Computed values

We ran DFT-r2SCAN on monoclinic LaNb7O12 (#14) and found that its K0 is 181 GPa. When monoclinic CsCdSbS3 (#11) is calculated with r2SCAN+rVV10, the theoretical minimum direct band gap with spin-orbit coupling is 1.93 eV. We ran DFT-r2SCAN on Pd8BiTe2 (C2/m) and found that its small-sphere absorption in water over the 400–700 nm range is 18 μm²/μm³ and its small-sphere absorption in water over the 700–1350 nm range is 4.5 μm²/μm³. When Sr2Rh3PtGe4 (P-4m2) is calculated with DFT-r2SCAN, the minimum Rh–Ge interatomic distance is 2.49 Å, the minimum Pt–Ge interatomic distance is 2.53 Å and the minimum Sr–Rh interatomic distance is 3.27 Å. When orthorhombic YCo5P3 (#63) is calculated with DFT-r2SCAN, the N(EF) is 0.38 per eV per atom. We ran DFT-r2SCAN on tetragonal Ti4RuRh3 (#123) and found that its Ti 3d orbital occupancy per atom is 2.7, its Ti 3d-band center vs. EF (occupied states) is -2.93 eV, its Ru 4d orbital occupancy per atom is 7.4, its Ru 4d-band center vs. EF (occupied states) is -3.33 eV, its Rh 4d orbital occupancy per atom is 8.3 and its Rh 4d-band center vs. EF (occupied states) is -3.69 eV. When triclinic AgMoBrCl6 (#1) is calculated with r2SCAN+rVV10, the theoretical energy band gap is 0.4 eV. We ran DFT-r2SCAN on tetragonal Ti2Pd2Cu2InGa (#115) and found that its free-carrier plasma frequency is 3.13 eV, its rms band velocity at the Fermi level is 3.51 ×10⁵ m/s, its product of resistivity and mean free path is 18.7 ×10⁻¹⁶ Ω m², its ωp,min is 2.89 eV, its largest principal value of ωp is 3.24 eV and its ρ × λ (best axis) is 17.5 ×10⁻¹⁶ Ω m². When Ca3PdAg8 (R3m) is calculated with DFT-r2SCAN, the heat of formation is -0.2 eV per atom. When tetragonal AcNbON2 (#99) is calculated with DFT-r2SCAN, the me* (DOS) is 0.45 mₑ, the effective DOS Nc (T = 300 K) is 7.4e+18 per cm³, the energy separation to the next conduction band is 1.14 eV, the mh is 0.99 mₑ, the DOS effective mass m*_DOS (holes) is 2.6 mₑ and the 300 K effective density of valence-band states NV is 1.1e+20 per cm³. When SrCu3Zr4O12 (Im-3) is calculated with DFT-r2SCAN, the total magnetic moment per atom is 0.0 μ_B/atom. When Na4Be2SnSi6O18·2H2O (C2/c) is calculated with DFT-r2SCAN, the minimum H–O interatomic distance is 0.98 Å, the minimum Be–O interatomic distance is 1.58 Å, the minimum Si–O interatomic distance is 1.59 Å, the minimum Sn–O interatomic distance is 2.04 Å and the minimum Na–O interatomic distance is 2.36 Å.